* a-Ga-Zn-O (cation ratio Ga:Zn = 1:5), O atom (of a hydroxyl; neighbours Zn at 2.06 Å (which has 4 O), Zn at 2.14 Å (5 O), Ga at 2.15 Å (5 O); H at 0.970 Å; 0.97 Å from the defect) at interstitial H (charge +1; as a hydroxyl; nearest metals Zn at 2.5 Å, Zn at 2.5 Å, Ga at 2.7 Å, Zn at 2.9 Å and Zn at 3.3 Å), broadening of 1 eV, energy axis shifted so the ZnO peak matches experiment: r2SCAN with a full core hole (remark: not checked against measurements; a learned potential made the glass) peak cross-section of the O K-edge absorption (1st of 2 peaks) 1.33 Mb, peak cross-section of the O K-edge absorption (2nd of 2 peaks) 0.83 Mb